Simulation summary

At the ωB97M-V/C-PCM//B3LYP-D4 with no outer waters and a literature proton hydration energy level, the aqueous equilibrium [TaF4(OH)(H2O)] ⇌ [TaF4(OH)2]⁻ + H⁺ (remark: the same calculation in ωB97M-V/SMD missed its lab check) shows a pKa at 25 °C of -5.5.